{"compound": "Ba2 Ga1 Pd1", "space_group": "#160", "method": "r2SCAN+rVV10", "interband part of Im ε(ω) at a photon energy of 3 eV": 3.7, "interband part of Im ε(ω) at a photon energy of 5 eV": 2.5}
{"compound": "Rb4NaMg3F12", "space_group": "Im-3m", "method": "r2SCAN meta-GGA", "average Bader charge of Rb [e]": 0.90, "average Bader charge of Na [e]": 0.90, "average Bader charge of Mg [e]": 1.79, "average Bader charge of F [e]": -0.82}